First-principles data

formula, space group, case, theory, average Ir 4f7/2 screening shift [eV]
SnIrLa, #189, element: Ir, DFT-r2SCAN, 0.24